Computed values

Calculations on the (010) surface of ScSbTe3 (Pnma) (8.4 Å film) with PBEsol yield a γ_surf of 0.4 J/m2.
Calculations on BaPtSr(11-20) (P3m1, trigonal) (11.0 Å thin film) with HSE06 yield a workfunction of 2.4 eV.